With scalar-relativistic MP2, we obtain for an isolated neutral Cl–Ru atom pair (vs. E_cm, classical scattering on the repulsive part of V(r), lowest state found) (remark: not checked against measurements) a σ_MT(E = 100 eV) of 3.70 Å², a σ_MT(E = 300 eV) of 2.35 Å², a σ_MT(E = 1000 eV) of 1.24 Å² and a σ_MT(E = 3000 eV) of 0.602 Å².
With scalar-relativistic CCSD(T), we obtain for an isolated neutral N–Xe atom pair (vs. E_cm, classical scattering on the repulsive part of V(r), lowest state found) (remark: not checked against measurements) a σ_MT(E = 100 eV) of 3.21 Å², a σ_MT(E = 300 eV) of 1.85 Å², a σ_MT(E = 1000 eV) of 0.876 Å² and a σ_MT(E = 3000 eV) of 0.389 Å².
With scalar-relativistic CCSD(T), we obtain for an isolated pair of neutral Cu atoms (lowest electronic state found, classical scattering by the repulsive part of the potential, by centre-of-mass energy) (remark: not checked against measurements; less sure, as one determinant describes the pair poorly) a σ_MT(E = 100 eV) of 3.47 Å².
Calculations on an isolated neutral Ca–Ge atom pair (vs. E_cm, classical scattering on the repulsive part of V(r), lowest state found) with scalar-relativistic PBE0 (remark: not checked against measurements) yield a σ_MT(E = 100 eV) of 3.80 Å², a σ_MT(E = 300 eV) of 2.22 Å², a σ_MT(E = 1000 eV) of 1.09 Å² and a σ_MT(E = 3000 eV) of 0.544 Å².
With scalar-relativistic ωB97M-V, we obtain for an isolated neutral Ni–Pt atom pair (vs. E_cm, classical scattering on the repulsive part of V(r), lowest state found) (remark: not checked against measurements) a σ_MT(E = 100 eV) of 4.27 Å², a σ_MT(E = 300 eV) of 2.78 Å², a σ_MT(E = 1000 eV) of 1.61 Å² and a σ_MT(E = 3000 eV) of 0.909 Å².
Calculations on an isolated neutral Ni–Au atom pair (vs. E_cm, classical scattering on the repulsive part of V(r), lowest state found) with scalar-relativistic Hartree-Fock (remark: not checked against measurements) yield a σ_MT(E = 100 eV) of 4.58 Å², a σ_MT(E = 300 eV) of 2.87 Å², a σ_MT(E = 1000 eV) of 1.63 Å² and a σ_MT(E = 3000 eV) of 0.917 Å².
Calculations on an isolated pair of neutral Ga and Lu atoms (lowest electronic state found, classical scattering by the repulsive part of the potential, by centre-of-mass energy) with scalar-relativistic Hartree-Fock (remark: not checked against measurements) yield a σ_MT(E = 100 eV) of 4.55 Å², a σ_MT(E = 300 eV) of 2.84 Å², a σ_MT(E = 1000 eV) of 1.61 Å² and a σ_MT(E = 3000 eV) of 0.905 Å².
With scalar-relativistic CCSD(T), we obtain for an isolated neutral B–V atom pair (vs. E_cm, classical scattering on the repulsive part of V(r), lowest state found) (remark: not checked against measurements; less sure, as one determinant describes the pair poorly) a σ_MT(E = 100 eV) of 1.81 Å², a σ_MT(E = 300 eV) of 1.01 Å², a σ_MT(E = 1000 eV) of 0.423 Å² and a σ_MT(E = 3000 eV) of 0.166 Å².